Calculated properties

crystal, case, observed, theory, remark, result
Ge→Sb substitution at the TiGe₂(010)/Ge(001) junction interface, 1.24×10¹⁴ per cm², -, HSE06, an idealized interface; the same calculation in r2SCAN failed its lab check, electron barrier 0.52 eV; hole barrier 0.23 eV
Sc3RuC4 on BP(001), -, -, r²SCAN with HSE06 band edges, this method failed its lab check, electron barrier 0.67 eV; hole barrier 1.27 eV
Co (0001) on top of Li₃PO₄ (110), -, -, r²SCAN+rVV10 with HSE06 band edges, -, electron barrier 4.89 eV
TiN (001) on top of polar orthorhombic hafnia-structured HfO₂ (100), -, "TiN on HfO2 (monoclinic): Schottky barrier for electrons 2 eV (film, XPS and XAS)", r²SCAN+rVV10 with HSE06 band edges, -, electron barrier 1.58 eV
GaSb (110) (F4̄3m) with a NiSi₂ (110) (Fm3̄m) overlayer, -, -, r²SCAN+rVV10 with HSE06 band edges, this method failed a lab check: a barrier's change between two metals on one substrate, electron barrier 0.45 eV; hole barrier 0.16 eV
PdS₂ (001) (Pbca) with a LiTl (100) (Pm3̄m) overlayer, -, -, r²SCAN+rVV10 with HSE06 band edges, this method failed a lab check: a barrier's change between two metals on one substrate, electron barrier 0.23 eV; hole barrier 0.68 eV
GeTe (111) (Fm3̄m) with a Sb (0001) (R3̄m) overlayer, -, -, r²SCAN+rVV10 with HSE06 band edges, this method failed a lab check: a barrier's change between two metals on one substrate, electron barrier 0.13 eV; hole barrier 0.15 eV
Cr/CdZnTe₂ (110) interface, -, -, r²SCAN with HSE06 band edges, this method failed a lab check: a barrier's change between two contacts on one III–V crystal; this method failed a lab check: a barrier's change between two nitrides or other such compounds on Si or Ge, electron barrier 0.47 eV; hole barrier 1.01 eV
a-Si₀.₈Ta₀.₂O₂.₁ gate dielectric on InAs, -, -, r²SCAN with hybrid band edges, a learned potential made the glass; this method failed its lab check, electron barrier 4.225 eV; hole barrier 3.783 eV
ZrRuSi/ZnO (101̄0) interface, -, -, r²SCAN with HSE06 band edges, this method failed its lab check, electron barrier -0.37 eV; hole barrier 2.86 eV
PtS (101) (P4₂/mmc) with a TaP (001) (I4₁md) overlayer, -, -, r²SCAN+rVV10 with HSE06 band edges, this method failed a lab check: a barrier's change between two metals on one substrate, electron barrier 0.61 eV; hole barrier 0.95 eV
Sn (100) on top of LaAlO₃ (112̄0), -, -, r²SCAN+rVV10 with HSE06 band edges, -, electron barrier 1.52 eV
Zr₂Rh/GaN (101̄0) interface, -, -, r²SCAN with HSE06 band edges, this method failed its lab check, electron barrier 0.64 eV; hole barrier 2.51 eV
W2B on InAs(110), -, -, r²SCAN with HSE06 band edges, this method failed its lab check, electron barrier -0.62 eV; hole barrier 0.87 eV
Zr₂Pd/CdSe (0001) interface, -, -, r²SCAN with HSE06 band edges, this method failed its lab check, electron barrier -0.51 eV; hole barrier 1.93 eV
IrF₃ (101̄1) (R3̄c) with a Mo₅Si₃ (100) (I4/mcm) overlayer, -, -, r²SCAN+rVV10 with HSE06 band edges, this method failed a lab check: a barrier's change between two metals on one substrate, electron barrier 1.94 eV; hole barrier 1.29 eV
Al on GaP(110), -, "Al on GaP: Schottky barrier for electrons 1.1 eV (300 K, n-type), Schottky barrier for holes 1.17 eV (Fermi level above valence maximum at interface, from Schottky barrier data)", r²SCAN with HSE06 band edges, this method failed a lab check: a barrier's change between two contacts on one III–V crystal; this method failed a lab check: a barrier's change between two nitrides or other such compounds on Si or Ge, electron barrier 1.31 eV; hole barrier 0.92 eV
Cr/α-Ga₂O₃ (0001) interface, -, -, r²SCAN with HSE06 band edges, this method failed its lab check, electron barrier 0.39 eV; hole barrier 4.24 eV
R-3c Zr3O(0001) on P63/mmc WS2(0001), -, -, r²SCAN+rVV10 with HSE06 band edges, this method failed a lab check: a barrier's change between two metals on one substrate, electron barrier 0.64 eV; hole barrier 0.86 eV
TaN on CdSe(000-1), -, -, r²SCAN with HSE06 band edges, this method failed a lab check: a barrier's change between two contacts on one III–V crystal; this method failed a lab check: a barrier's change between two nitrides or other such compounds on Si or Ge, electron barrier -0.11 eV; hole barrier 1.53 eV
LaCu2 on Si(001), -, -, r²SCAN with HSE06 band edges, this method failed its lab check, electron barrier 0.11 eV; hole barrier 1.01 eV
1L MoS₂ in contact with VSe₂, -, -, r²SCAN+rVV10 with HSE06 band edges, "this method failed a lab check: a barrier's change between two contacts, against spectra", electron barrier 0.973 eV; hole barrier 1.104 eV
Ga/O-terminated diamond (111) interface, -, -, r²SCAN with HSE06 band edges, this method failed its lab check, electron barrier 3.97 eV; hole barrier 1.33 eV
a-B₀.₈Al₀.₂O₁.₅ gate dielectric on 1L WS₂, -, -, r²SCAN with hybrid band edges, a learned potential made the glass; this method failed its lab check, electron barrier 3.099 eV; hole barrier 4.127 eV